First-principles data

AlHBr* → AlH* + Br* step on the Al-terminated γ-TiAl(110) slab by rev-vdW-DF2 → Al-Br bond length in the transition state (breaking bond) 3.27 Å, rigid-slab imaginary frequency at the first-order saddle point, given as a positive number 36 cm-1, net charge on the adsorbate at the saddle point (Bader partitioning) -0.88 e, change in forward activation energy on including zero-point energy -0.03 eV
gas-phase dissociation AlH2(NEt2)⁻ → AlH(NEt2) + H⁻ by ωB97M-V//ωB97X-D3(BJ) (remark: not checked against measurements; the ion is at best metastable) → E_diss at 0 K 2.83 eV
gaseous ZrMe3, name: trimethylzirconium by r²SCAN-D4//ωB97X-D3(BJ) (remark: not checked against measurements) → vertical ionisation energy (VIE) 6.48 eV, adiabatic IP 6.27 eV, vertical first electron affinity 0.25 eV, electron affinity E(optimized neutral) − E(optimized anion) 0.35 eV, vertical detachment energy (VDE) of the anion 0.36 eV
(-5 -3 4)/(-3 2 1) asymmetric boundary (misorientation angle 31°) in CuAl2 (θ) by r²SCAN → excess volume divided by interface area, δV 0.05 Å, d_min(Al-Al) 2.62 Å, shortest Al–Cu interatomic distance 2.34 Å, d_min(Cu-Cu) 2.35 Å
interstitial O at the 180° domain wall on (010) in polar orthorhombic (Pca21) Hf0.5Zr0.5O2, cations ordered in alternating (001) layers, Pbca-type wall reversing the tetragonal pattern but keeping polar-layer registry, q = -2 defect on the (0, 0, 0.5) site of the paraelectric parent cell, one per 53 Å² of wall, switching path with O going through the cation plane by LDA on r²SCAN+rVV10 geometries (remark: not checked against measurements) → activation energy for motion of an equal area of pristine domain wall 0.766 eV
ditantalum nitride (Ta2N) (space group P-3m1, No. 164), random distribution of O on the N sublattice, 18% of N sites, equivalent to 6.1 per 100 total lattice sites by PBEsol (remark: a cell changed shape, which a film might not allow) → typical nearest-neighbor distance d(O–O) 2.86 Å, typical shortest O–N distance for each O atom 2.87 Å, typical shortest O–Ta distance for each O atom 2.20 Å, typical nearest-neighbor distance d(N–N) 2.92 Å, typical shortest N–Ta distance for each N atom 2.16 Å, typical nearest-neighbor distance d(Ta–Ta) 2.81 Å
clean (110) surface of molybdenum, reaction Mo(cht)(CO)3 → Mo(cht)(CO)2* + CO* (Mo(cht)(CO)3 = tricarbonyl(cycloheptatriene)molybdenum) at a full inhibitor layer of pyridine (bound by pyridine → C5H4N* + ½ H2; 4.6 per nm²), 1.54 nm² periodic slab, gas held at 10 Pa by transition-state theory on r²SCAN+rVV10 (remark: not checked against measurements; a spectator ligand has slipped on or left its metal; from a constrained structure, not a true saddle; the inhibitors move aside, over an unknown barrier; the top may be a constrained point on the way into the layer; with estimated vibrations) → Arrhenius activation energy of the reaction from the adsorbed state at 250 °C 2.91 eV, log10 A (s⁻¹), reaction from the adsorbed state, 250 °C 10.7, common logarithm of the forward reaction rate coefficient (per second, from the adsorbed state) at 250 °C -17.4, log10(k_−1/s⁻¹) for the reverse step at 250 °C -19.9, log10 of the reaction probability per impingement at T = 250 °C -30.3
asymmetric Σ3 [1-10] tilt grain boundary with (11-1)/(-1-15) boundary planes in fcc Al by r²SCAN + Landauer transport (remark: this method missed its lab check) → ASR (area-specific resistance) 0.239 fΩ m², mean electron reflection probability for incidence from the (11-1) grain 23.6 %, mean electron reflection probability for incidence from the (-1-15) grain 27.1 %, Landauer conductance per unit cross-sectional area 1.062 ×10¹⁵ S/m²
hydroxylated monoclinic HfO2(-111) with terminal and bridging OH densities of 2.3 and 2.3 nm⁻² respectively, band of the O-H stretch of OH bonded to Hf (one mode per cell) at the reacting site before the step O-H* + MoO2Cl2 → O-MoO2Cl* + HCl, cell covering 1.3 square nanometres by PBEsol (remark: not checked against measurements) → infrared intensity per cell for polarization perpendicular to the surface 11 km/mol
gaseous Sb4, name: tetraantimony by binary-encounter-Bethe (BEB) theory on Hartree-Fock orbitals with an ωB97M-V threshold (remark: not checked against measurements) → electron-impact ionisation rate coefficient for Maxwellian electrons at kT = 2 eV 2.9e-15 m³/s, electron-impact ionisation rate coefficient for Maxwellian electrons at kT = 3 eV 1.6e-14 m³/s, electron-impact ionisation rate coefficient for Maxwellian electrons at kT = 5 eV 6.8e-14 m³/s, electron-impact ionisation rate coefficient for Maxwellian electrons at kT = 10 eV 2.4e-13 m³/s
surface reaction CH3I(a) → CH3(a) + I(a) on the N termination of ε-TaN(10-11) by harmonic transition-state theory on r²SCAN+rVV10//rev-vdW-DF2 (remark: the same calculation in rev-vdW-DF2 missed its lab check on barriers) → log10 k_f(200 °C) in s⁻¹ 7.7, log10 k_f(300 °C) in s⁻¹ 8.6, log10 k_f(400 °C) in s⁻¹ 9.2, log10 of the reverse rate coefficient in s⁻¹ per surface site at 300 °C, for unit coverages of the reacting species -12.5, reactive sticking coefficient at 300 °C (log10) 0.0
layered hexagonal (held flat) AlN with Ca on 8.33% of the cation sites and Ge on 8.33% of the cation sites, stress-free, one quasi-random Al40Ca4Ge4N48 cell by r²SCAN+rVV10 → effective CN of Al 4.5, mean bond length around Al 1.956 Å, effective CN of Ca 4.9, mean bond length around Ca 2.207 Å, effective CN of Ge 4.8, mean bond length around Ge 1.950 Å
Ru(C6H6)(chd) adsorbed on Ru(0001) precovered with 1.3 chd per nm², 1.59 nm² cell, chd: 1,3-cyclohexadiene by rev-vdW-DF2 (remark: the search may have missed a lower arrangement of the layer) → q_Bader(ads) -0.24 e, work function change upon adsorption, ΔΦ -0.42 eV, upper end of the adsorbate's harmonic vibrational spectrum 3072 cm-1
a-In-Zn-O (cation ratio In:Zn = 5:1), O atom (bonded to 4 In; 3.49 Å from the defect) at interstitial H (charge -1; as a hydroxyl; nearest metals In at 2.6 Å, In at 2.7 Å, In at 2.8 Å, In at 2.9 Å and In at 2.9 Å) by LAK on r²SCAN geometries (remark: such values missed their lab check; a learned potential made the glass; it may ionize in a larger cell; metals trap two of the electrons, and in HSE06 such forms are almost never as stable as charge +1; includes a lasting rearrangement of the glass) → nuclear quadrupole coupling constant C_Q of ¹⁷O 0.94 MHz
amorphous SiO2 with 4.1 OH per 100 Å² of surface, hexafluoroacetylacetone (enol) adsorbed, cell footprint 1.45 nm² by optB88-vdW//r²SCAN+rVV10 (remark: not checked against measurements; one patch of a glass that a learned potential made; the slab has a lower form) → adsorption energy for molecular (undissociated) adsorption, negative if favorable -1.08 eV
amorphous multicomponent oxide with In, Ga and Zn cations in a mole ratio of 5:1:6, O atom (bonded to 2 In and 2 Zn; to 2 In and 1 Zn without the defect; 3.50 Å from the defect) at an O vacancy holding one H (charge +1; as H on metal; the missing O was bonded to 2 In and 2 Zn; nearest metals Zn at 2.0 Å, In at 2.2 Å, Zn at 2.2 Å, In at 2.3 Å and Ga at 3.7 Å) by r²SCAN (remark: not checked against measurements; a learned potential made the glass; without the cell's charged background, about 0.2 eV higher per unit of positive charge; with the core hole its sign may differ) → initial-state oxygen 1s core-electron binding energy minus its mean value in the film without defects -0.11 eV, O 1s binding energy shift in the initial-state approximation, relative to the same atom without the defect 0.15 eV
amorphous multicomponent oxide with In, Ga and Zn cations in a mole ratio of 4:2:3, In atom (bonded to 5 O; 3.03 Å from the defect) at an O vacancy (charge +2; the missing O was bonded to 2 In, 1 Ga and 1 Zn; nearest metals Ga at 2.1 Å, In at 2.4 Å, In at 2.5 Å, Zn at 2.7 Å and In at 3.0 Å) by r²SCAN (remark: such values missed their lab check, which had only other elements; a learned potential made the glass) → quadrupole coupling constant C_Q of ¹¹⁵In -288 MHz, quadrupolar asymmetry parameter η_Q 0.24
TiN(001)/a-HfO2/TiN(001) stack, Ti atom (bonded to 1 O at 1.89 Å and 5 N at 2.05 to 2.16 Å; bonded to the added O; in the electrode's outer plane) at interstitial O (1.7 Å into the amorphous HfO2 from the electrode's outer plane) in a stack by LAK ΔSCF on r²SCAN geometries (remark: atoms' shifts narrowly missed their lab check; one small model of the interface; the stack has a lower, rebuilt form; includes a wider rearrangement of the stack; atoms move off their sites) → Fermi-level-referenced Ti 2p3/2 binding energy (calibrated with one measured line) 455.23 eV, Ti 2p core-level shift relative to the mean binding energy inside the defect-free electrode 0.18 eV
amorphous multicomponent oxide with In, Ga and Zn cations in a mole ratio of 2:1:1, O atom (bonded to 2 In and 1 Ga; 3.52 Å from the defect) at interstitial H (charge +1; as a hydroxyl; nearest metals Ga at 2.5 Å, In at 2.7 Å, In at 3.0 Å, In at 3.3 Å and Zn at 3.5 Å) by HSE06 on r²SCAN geometries (remark: such values missed their lab check; a learned potential made the glass) → nuclear quadrupole coupling constant C_Q of ¹⁷O 4.60 MHz
gas-phase dissociative electron attachment e⁻ + MoMe6 → MoMe5⁻ + CH3 by ωB97M-V//ωB97X-D3(BJ) (remark: not checked against measurements) → thermodynamic threshold (T = 0 K) -0.38 eV
hydroxylated bixbyite In2O3(111) with 3.4 bridging OH/nm², reaction OH* + CF3COOH → O2CCF3* + H2O (surface group's replacement), cell cross-section 1.78 nm² parallel to the surface by rev-vdW-DF2//r²SCAN+rVV10 (remark: not checked against measurements; no saddle was found; the product isn't quite the equation's) → overall barrier height, largest energy difference between any state and a later, higher one, counting desorption 0.81 eV
gas-phase dissociation InCl3(py) → InCl3 + pyridine, py: pyridine by ωB97M-V//ωB97X-D3(BJ) (remark: not checked against measurements) → dissociation energy at 0 K 1.41 eV
amorphous In-Ga-Zn oxide (In:Ga:Zn = 2:3:1), In atom (bonded to 6 O; 3.63 Å from the defect) at an O vacancy holding one H (charge -1; as H on metal; the missing O was bonded to 1 In and 2 Ga; nearest metals Ga at 2.0 Å, In at 2.1 Å, Ga at 2.2 Å, Ga at 2.6 Å and Ga at 3.4 Å) by LAK on r²SCAN geometries (remark: such values missed their lab check, which had only other elements; a learned potential made the glass; it may ionize in a larger cell; metals trap two of the electrons, and in HSE06 such forms are almost never as stable as charge +1) → quadrupole coupling constant C_Q of ¹¹⁵In -104 MHz
AlCl3/m-ZrO2(001) (clean surface), coverage 0.93 per nm², reacted: split into AlCl2 (on O and Zr) and Cl (on Zr), 1 Al-Cl bond opened by HSE06-D3//r²SCAN+rVV10 (remark: not checked against measurements; counts from the monomer, though the vapour can be largely dimers; the surface is metastable, as it has a lower form; other products may be lower) → reactive adsorption energy from the gas (negative if exothermic) -5.35 eV